Calculated properties

1. PdPbBi (I4mm): r2SCAN density 11.40 g cm⁻³, formation energy ΔEcp relative to the most competing phases 25 meV per atom, cohesive energy (E_coh) 3.26 eV per atom, DOS at EF 0.37 per eV per atom
2. ZnPt₂O₅ (Pmn2₁): PBEsol density 10.28 g cm⁻³, formation energy ΔEcp relative to the most competing phases 15 meV per atom